Computed values

- the gas-phase protolysis Sc(CH3O)Cl2 + CH3OH → Sc(CH3O)2Cl + HCl: r²SCAN-D4//ωB97X-D3(BJ) (remark: the same calculation in ωB97M-V missed its lab check on transition metals' reaction enthalpies) reaction enthalpy at 298 K 29.2 kJ/mol
- clean Si(111)-2×2 adatom surface, reaction InCH3(g) → InCH3* (adsorption of a growth species), periodic surface cell, 1.54 nm²: HSE06-D3(BJ)//r²SCAN+rVV10 (remark: not checked against measurements; includes a rearrangement of the surface) adsorption energy (negative if bound) -2.18 eV
- oxidative addition (OA) saddle point of the gas-phase reaction W(CO)₅ + HBr → WHBr(CO)₅, spin multiplicity 1, reaction step 2/2: ωB97X-D3(BJ) Br-H distance (bond that the reaction breaks) 1.72 Å, Br-H Mayer bond order (bond that the reaction breaks) 0.42, W-Br distance (bond that the reaction forms) 2.71 Å, W-Br Mayer bond order (bond that the reaction forms) 0.52, W-H distance (bond that the reaction forms) 1.82 Å, W-H Mayer bond order (bond that the reaction forms) 0.44
- interstitial N at the Σ5 (310)[001] symmetric tilt grain boundary in fcc Cu, 1 N/(0.20 nm² GB), tension ⊥ GB, T = 0 K, fixed lateral cell, 40-site bicrystal, min. width 3.6 Å, GB–GB distance 12 Å, ε vs. clean bicrystal length, tension > 0: DFT-r2SCAN (remark: not fully relaxed) normal stress (at 16.5% strain) 8.2 GPa, normal stress (at 18% strain) 8.8 GPa
- clean Pt(111), C atom (bonded to 3 H and C; one of 2 alike) of intact adsorbed iPrOH, adsorbate coverage of 0.94 per nm²: r²SCAN+rVV10 shortest bond length C-H 1.09 Å, longest bond length C-H 1.10 Å, bond length C-C 1.51 Å, height above the adsorbate-free surface's top heavy atom 3.4 Å
- gas-phase protolytic ligand exchange between Ti(CH₃)Cl₃ and CH₃CH(CH₃)OH forming Ti(CH₃CH(CH₃)O)Cl₃ and CH₄: transition-state theory with Eckart tunneling on ωB97M-V//ωB97X-D3(BJ) (remark: this method missed its lab check on rates) log10 of the rate constant in cm³ molecule⁻¹ s⁻¹ (100 °C, high-pressure limit) -20.5, log10 of the rate constant in cm³ molecule⁻¹ s⁻¹ (200 °C, high-pressure limit) -19.7, log10 of the rate constant in cm³ molecule⁻¹ s⁻¹ (300 °C, high-pressure limit) -19.0, log10 of the rate constant in cm³ molecule⁻¹ s⁻¹ (400 °C, high-pressure limit) -18.5
- N₂O* dissociation into N₂* + O* on the Ir(111) surface at an acac coverage of 3.1 nm⁻², 1.61 nm² cell, acac: acetylacetonate: harmonic transition-state theory on rev-vdW-DF2 (remark: this method missed its lab check on clean surfaces' barriers; the layer has a lower arrangement that the search missed; the search may have missed a lower arrangement of the layer) log10 of the reaction probability per collision from the gas (300 °C, if the layer doesn't block it) 0.0
- α-cristobalite SiO2(101) with 2.4 OSiMe3 and 2.4 OH per nm², C atom (in a molecule with no bond to the surface; bonded to 2 C and Si) of intact adsorbed SiPh(OMe)3, coverage 0.61 per nm²: r²SCAN ΔSCF on r²SCAN+rVV10 geometries (remark: not checked against measurements; one of several forms of this termination) core-level C 1s binding-energy shift (relative to C bonded to 2 C and Si in gaseous SiPh(OMe)3) -0.23 eV, initial-state part of the C 1s shift (relative to C bonded to 2 C and Si in gaseous SiPh(OMe)3) 0.37 eV, final-state (screening) part of the C 1s shift (relative to C bonded to 2 C and Si in gaseous SiPh(OMe)3) -0.60 eV
- a-Al₂O₃/a-InGaZn₄O₇ stack, O atom (bonded to 3 Al at 1.81 to 2.02 Å; 4.3 Å from the defect's centre; 5.2 Å into the amorphous Al2O3 from the interface) at an O vacancy (charge +2; 5.1 Å into the amorphous Al2O3 from the interface) in a stack: r²SCAN ΔSCF on HSE06 geometries (remark: atoms' shifts narrowly missed their lab check; one small model of the interface; includes a wider rearrangement of the stack) core-level O 1s binding-energy shift (relative to the mean line inside the amorphous Al2O3 without the defect) 0.75 eV
- an O vacancy near the interface of amorphous Al2O3 on bixbyite In2O3(001), 4.8 Å into the bixbyite In2O3 from interface 2, at a site bonded to 4 In: DFT-HSE06 (remark: one site in one model) net spin moment (charge state +1) 1 μB, shortest distance across the vacancy, In-In (charge state +1) 3.53 Å, largest Hirshfeld spin of one atom, on In (charge state +1) 0.25 μB
- an O vacancy with added H near the interface of SiO2 on the polar faces of GaN, 1.4 Å into the amorphous SiO2 from interface 2, the N face, (000-1), of GaN against SiO2: HISS (remark: one site in one model; includes a wider rearrangement of the stack; the passivant doesn't stay bonded at the defect; a nearby site is lower; a lower state of another sort isn't counted; not checked against measurements) binding energy (positive if bound) relative to a free H atom (charge +2 before and after) 1.20 eV, binding energy (positive if bound) relative to a free H atom (Fermi level at the VBM of GaN) 4.01 eV
- GaN (gallium nitride), (Si_Ga–Cd_Ga) defect complex, charge +1, spin 1/2, about C1 symmetry, nucleus: Ga with 4 N at 1.93 to 1.95 Å, 1.95 Å from the atom with the most spin, the lower in isotropic coupling's size of 2 such: DD-PBE0 on HSE06 geometries (remark: the isotropic part lacks core polarization) isotropic ⁶⁹Ga hyperfine coupling a -78.2 MHz, axial ⁶⁹Ga hyperfine coupling b (A∥ = a + 2b) 1.55 MHz
- bare GaAs(111)B surface in its (2×2) phase, neutral Ge atom on Ga's site, periodic surface cell, 1.66 nm²: r²SCAN+rVV10 (remark: includes a rearrangement of the surface) mean length of the Ge atom's bonds to the host (in the sixth atomic layer) 2.52 Å
- amorphous In-Ga-O with In:Ga = 1:2, O atom (neighbours Ga at 1.88 Å (which has 4 O), Ga at 1.96 Å (5 O), Ga at 2.03 Å (5 O), In at 2.33 Å (6 O)), quenched structure 3, no defects, broadening of 1 eV, energy axis shifted so the ZnO peak matches experiment: LAK with a full core hole on r²SCAN geometries (remark: not checked against measurements; a learned potential made the glass) peak cross-section of the O K-edge absorption (1st of 3 peaks) 1.79 Mb, peak cross-section of the O K-edge absorption (2nd of 3 peaks) 0.75 Mb, peak cross-section of the O K-edge absorption (3rd of 3 peaks) 0.45 Mb
- Si₀.₅Ge₀.₅(100) in which the dimer Si carries OH and the dimer Ge carries H, alternating sides along the row, gain peak (mostly the O-H stretch of hydrogen-bonded OH bonded to Si; the lower in wavenumber of 2 such) in the infrared difference spectrum (after less before, reacting groups only, field normal to the surface, 20 cm-1 line width) of the step O-H* + MoO2Cl2 → O-MoO2Cl* + HCl, supercell cross-section 1.2 nm²: r²SCAN+rVV10 (remark: not checked against measurements; one random arrangement of the alloy; the product may have lower forms) infrared intensity gained (per cell, as that of one line of the same height) 18 km/mol
- reaction MoO2Cl2(g) + 5/3 BH3(g) → Mo(s) + 2/3 BCl3(g) + BH2OH(g) + H2O(g): RPBE//rev-vdW-DF2 (remark: this method missed its lab check, putting depositions too far uphill) electronic reaction energy -1.99 eV, reaction free energy with each gas at 1 bar (200 °C) -1.67 eV, reaction free energy with each gas at 1 bar (300 °C) -1.65 eV, reaction free energy with each gas at 1 bar (400 °C) -1.63 eV